DFT results

BeGeAsP (Pm), neutral Be-on-Ge antisite defect (site 2 of 2), simulation box of 32 atoms; rSCAN; density of states N(E) averaged over approximately E_F ± 0.4 eV 0.181 states/eV per atom
NiP2O6 (11-20) surface (P-31m), 6.7-Å-thick slab; DFT-r2SCAN (remark: not the ground state); electron affinity 5.43 eV